Within HSE06 on r2SCAN geometries, an O atom (bonded to 1 In, 1 Ga and 2 Zn at 1.80 to 2.23 Å) in a-InGaZnO4 model prepared by cooling at 3 K/ps (defect-free, melt-quenched sample 8) (remark: such values missed their lab check; a learned potential made the glass) is found to have a nuclear quadrupole coupling constant C_Q of ¹⁷O of -2.75 MHz.

Within HSE06 on r2SCAN geometries, an O atom (bonded to 4 In; 3.51 Å from the defect) at interstitial H (charge +1; as a hydroxyl; nearest metals Zn at 2.2 Å, In at 2.5 Å, In at 2.6 Å, In at 2.7 Å and In at 2.9 Å) in amorphous oxide with a metal composition of In:Ga:Zn = 10:1:1 (remark: such values missed their lab check; a learned potential made the glass) is found to have a nuclear quadrupole coupling constant C_Q of ¹⁷O of 1.11 MHz.

An O atom (bonded to 2 In and 1 Ga at 1.82 to 2.18 Å) in amorphous In-Ga-Zn oxide (In:Ga:Zn = 3:1:1) (defect-free, quenched sample 3) was studied in HSE06 on r2SCAN geometries (remark: such values missed their lab check; a learned potential made the glass), where its nuclear quadrupole coupling constant C_Q of ¹⁷O equals 3.75 MHz.

Within LAK on r2SCAN geometries, an O atom (bonded to 3 In; 2.75 Å from the defect) at an O vacancy holding one H (charge +1; as H on metal; the missing O was bonded to 3 In; nearest metals In at 2.1 Å, In at 2.3 Å, In at 3.1 Å, In at 3.7 Å and In at 3.9 Å) in amorphous In2O3 (remark: such values missed their lab check; a learned potential made the glass; includes a lasting rearrangement of the glass) is found to have a nuclear quadrupole coupling constant C_Q of ¹⁷O of 3.73 MHz.

Within r²SCAN, an O atom (bonded to 1 In and 3 Zn; 3.62 Å from the defect) at an O vacancy (charge 0; the missing O was bonded to 1 Ga and 3 Zn; nearest metals Zn at 1.5 Å, Zn at 1.6 Å, Zn at 1.9 Å, Ga at 2.6 Å and Zn at 3.1 Å) in amorphous oxide with a metal composition of In:Ga:Zn = 1:3:6 (remark: such values missed their lab check; a learned potential made the glass; includes a lasting rearrangement of the glass) is found to have a nuclear quadrupole coupling constant C_Q of ¹⁷O of -1.96 MHz and a quadrupolar asymmetry of 0.48.

An O atom (bonded to 4 In at 2.06 to 2.26 Å) in amorphous In-Ga-O with In:Ga = 3:1 (defect-free, melt-quenched sample 2) was studied in r²SCAN (remark: such values missed their lab check; a learned potential made the glass), where its nuclear quadrupole coupling constant C_Q of ¹⁷O equals -2.71 MHz and its quadrupolar asymmetry equals 0.57.

Within r²SCAN, an O atom (neighbours Ga at 1.92 Å (which has 6 O), Zn at 1.95 Å (4 O), In at 2.04 Å (6 O); 3.36 Å from the defect) at an O vacancy holding two H (charge 0; as two H on metals; the missing O was bonded to 3 In and 1 Zn; nearest metals In at 2.1 Å, In at 2.1 Å, In at 2.1 Å, In at 3.3 Å and In at 3.8 Å) in amorphous oxide with a metal composition of In:Ga:Zn = 4:1:1 (remark: such values missed their lab check; a learned potential made the glass; includes a lasting rearrangement of the glass; the sign means little, as η is near 1) is found to have a nuclear quadrupole coupling constant C_Q of ¹⁷O of 4.38 MHz and a quadrupolar asymmetry of 0.93.

Within r²SCAN, an O atom (bonded to 3 Ga at 1.81 to 2.06 Å) in amorphous Ga2O3 (defect-free, quenched sample 1) (remark: such values missed their lab check; a learned potential made the glass) is found to have a nuclear quadrupole coupling constant C_Q of ¹⁷O of 5.44 MHz and a quadrupolar asymmetry of 0.40.